Computed values

Calculations on orthorhombic Cd2HgSeTe2 (Imm2, orthorhombic) with Stillinger-Weber (force field) yield a bulk modulus of 46 GPa. Calculations on In3P2As (Cm) with GFN1-xTB (tight binding) yield a bulk modulus of 63 GPa. With GFN1-xTB (tight binding), we obtain for monoclinic ordered Al0.5Ga0.5P0.25As0.5Sb0.25 (Cm, monoclinic) a bulk modulus of 64 GPa. Calculations on Al2Sc4InGaN8 (Cmmm) with SevenNet-l3i5 (machine-learned potential) yield a bulk modulus of 208 GPa. Calculations on rhombohedral ordered YInAl1.5Ga0.5O6 (R3, rhombohedral) with SevenNet-l3i5+D3(BJ) (machine-learned potential) yield a bulk modulus of 176 GPa. Calculations on Ga2TeSe (P3m1) with PET-OMat-S+D3(BJ) (machine-learned potential) yield a bulk modulus of 29 GPa. Calculations on monoclinic AsBi4BrSe4 (C2/m, monoclinic) with PET-OMat-S+D3(BJ) (machine-learned potential) yield a bulk modulus of 35 GPa. With DFT-PBE, we obtain for Zr2AsP3S12 (Pm) a bulk modulus of 19 GPa. With SevenNet-l3i5 (machine-learned potential), we obtain for NbWMo2Ge4Si4 (P1) a bulk modulus of 196 GPa. Calculations on FeCoTi2 (Fm-3m) with EAM (force field) yield a bulk modulus of 137 GPa. With MACE-MPA-0 (machine-learned potential), we obtain for monoclinic ordered Zr2.5Ti0.5VC2N2 (P2/m, monoclinic) a bulk modulus of 264 GPa. Calculations on orthorhombic As2Si4V3 (C222, orthorhombic) with PET-MAD-S 1.6 (machine-learned potential) yield a bulk modulus of 157 GPa. Calculations on tetragonal ordered Mg0.25Cd0.25Zn0.5O (I-42m, tetragonal) with DFT-PBEsol yield a bulk modulus of 128 GPa. With PET-OMAD-S (machine-learned potential), we obtain for hexagonal ordered Ta0.5Nb0.5N (P-6m2, hexagonal) a bulk modulus of 306 GPa. With PET-OMat-S (machine-learned potential), we obtain for NaAg2In3S6 (C2/m) a bulk modulus of 39 GPa. Calculations on orthorhombic CoCuSi2 (Pmn21, orthorhombic) with SevenNet-0 (machine-learned potential) (remark: doubtful: it relaxed to a cell whose proportions differ from the given one's by over 8%) yield a bulk modulus of 142 GPa. With PET-OMat-S (machine-learned potential), we obtain for orthorhombic AlB3N2P2 (Imm2, orthorhombic) a bulk modulus of 37 GPa. With GFN1-xTB (tight binding), we obtain for monoclinic ordered Hf0.125Zr0.125Ti0.75N (P2/m, monoclinic) a bulk modulus of 229 GPa. Calculations on tetragonal ordered LiZn0.5Cd0.5As (P-4m2, tetragonal) with PET-OMAD-S (machine-learned potential) yield a bulk modulus of 54 GPa. Calculations on cubic CHf4N3 (Pm-3m, cubic) with PET-OMAD-S (machine-learned potential) yield a bulk modulus of 260 GPa. Calculations on Zr2SnSiO8 (P-1) with rigid-ion Morse (force field) yield a bulk modulus of 252 GPa. With PET-OMat-S (machine-learned potential), we obtain for hexagonal ordered MnSb0.75As0.25 (P-6m2, hexagonal) a bulk modulus of 59 GPa. With PET-OMat-S (machine-learned potential), we obtain for CuVSSe (Pmm2) a bulk modulus of 71 GPa. Calculations on orthorhombic ordered Sn0.5Ge0.5Se0.5Te0.5 (Pmn21, orthorhombic) with rev-vdW-DF2 yield a bulk modulus of 28 GPa. With PET-OMat-S (machine-learned potential), we obtain for CuAu-ordered AlGaN2 (P-4m2) a bulk modulus of 180 GPa. Calculations on Mg2Cd2CaZnO6 (Cm) with SevenNet-0 (machine-learned potential) yield a bulk modulus of 96 GPa. With DFT-PBEsol, we obtain for cubic ordered Sn0.375Si0.625 (P-43m, cubic) a bulk modulus of 68 GPa. With DFT-PBEsol, we obtain for hexagonal ordered Hf0.5Ti0.5N (P-6m2, hexagonal) a bulk modulus of 281 GPa. Calculations on cubic CGe3Si4 (P-43m, cubic) with GFN1-xTB (tight binding) yield a bulk modulus of 100 GPa. Calculations on trigonal AgCl2Cu (P3m1, trigonal) with DFT-PBE yield a bulk modulus of 36 GPa. With DFT-PBEsol, we obtain for YNbN2S (P-6m2) a bulk modulus of 159 GPa. Calculations on LaScTa2O8 (C2) with DFT (LDA) yield a bulk modulus of 164 GPa.